We ran r²SCAN on PrZn5 in P6/mmm (remark: doubtful) and found that its N(E) within ~0.2 eV of E_F is 0.697 states/eV per atom.